Simulation summary

## YAgF4 in P4/mmm
r²SCAN results
calculated E_g^dir: 3.112 eV

## Pt3Ni2Au in P4/mmm, at 10 GPa
GGA-PBEsol results
ΔV/V: -3.722 %

## Cu₂GaAsSe₄ in I4̄2m, no. 121
mBEEF results
volume: 23.2 Å³/atom

## TiCoNi in Imma, no. 74
PBEsol+SOC results
magnetization M: 0.12 μ_B/atom

## Mg₂CuAl in Amm2, no. 38
r2SCAN+SOC results
formation energy from the elements: -0.04 eV atom⁻¹

## LaPtGe2Sn in I4mm
SevenNet-l3i5 (machine-learned potential) results
c44: 0.86 GPa
ν (Hill average): 0.471
aggregate compressional wave velocity V_P: 3.256 km/s
polycrystalline transverse sound velocity: 0.757 km/s
elastic-constant Debye temperature T_D: 91.08 K

## YAl₂ in P6/mmm, no. 191
HSE results
volume: 20.8 Å³/atom

## NbPdCu₄ in F4̄3m, no. 216
PBEsol+DMFT results
maximum dynamically screened moment of a d shell in the paramagnetic state: 0.191 Bohr magnetons
maximum short-time (τ = 0) d-shell moment: 1.819 Bohr magnetons
quasiparticle mass renormalisation: 1.085

## GaAlTe3 in R3c
r²SCAN results
volume: 27.4 Å³/atom

## Ca₂ScRuO₆ in Fm3̄m, no. 225
HSEsol results
remark: not the ground state; without LO-TO splitting
ω_max(Γ): 916 cm-1

## SiO₂ in I4̄2d, no. 122, under uniaxial strain of +3% in the [110] direction
r2SCAN+D3(BJ) results
static ε_r: 3.8
measured: unstrained SiO2 (phase not stated): static permittivity 3.9

## GaAsO₄ in C222₁, no. 20
PBE0 results
calculated E_g^dir: 6.258 eV

## BeZnSn₂As₄ in I4̄, no. 82, in the BeCdSn₂As₄ lattice
GGA-PBEsol results
calculated E_g^dir: 0.166 eV

## In₃AlPAs₃ in R3m, no. 160, under uniaxial strain of -1.5% in the [11̄00] direction
r²SCAN results
strain energy E_s: 1.658 meV/atom
tension-positive uniaxial stress: -1.337 GPa

## Pb₄SnTe₅ in Immm, no. 71
HSE results
volume: 34.1 Å³/atom

## Hf₂N₂Se in Immm, no. 71
GLLB-SC results
calculated band gap: 3.46 eV

## Ti3Au2NiGaAl2 in Amm2, on the lattice of Ti3Rh2NiGaAl2
HSE12s results
calculated band gap: 0.00 eV

## Ba₂PdCu in Amm2, no. 38
r²SCAN results
lowest Γ-point phonon frequency excluding acoustic modes (imaginary reported as negative): 66.24 cm-1

## MnZnSe2 in P-4m2
r2SCAN+rVV10 results
remark: not the ground state
m_h* (harmonic average over directions): 0.389 m_0
Hill-averaged shear modulus G_H: 16.10 GPa
Hill-averaged Young's modulus: 40.03 GPa
c11: 68.50 GPa
c12: 24.95 GPa
c13: 19.30 GPa

## Li₂HgTe₂ in I4/mmm, no. 139
r2SCAN+D3(BJ) results
effective mass of electrons: 0.23 m_0

## CaRhNiSi₂ in I4̄m2, no. 119, under uniaxial strain of -1.2% in the [110] direction
HSEsol results
volume: 15.3 Å³/atom

## CsScO₂ in P6₃/mmc, no. 194
MACE-MPA-0 (machine-learned potential) results
incompressibility: 92 GPa

## Sr2AuP in R-3m
GGA-PBEsol results
lowest Γ-point phonon frequency excluding acoustic modes (imaginary reported as negative): 67.12 cm-1
Tr(κ_L)/3 at 300 K: 1.148 W/mK
κ_ph(300 K) perpendicular to the c axis: 1.220 W/mK
c-axis lattice thermal conductivity at 300 K: 1.005 W/mK
lattice thermal conductivity (κ_xx + κ_yy + κ_zz)/3 at 300 K with one isotope per element: 1.149 W/mK

## TiOsCoGa in F4̄3m, no. 216
HSE results
formation energy from the elements: -0.51 eV atom⁻¹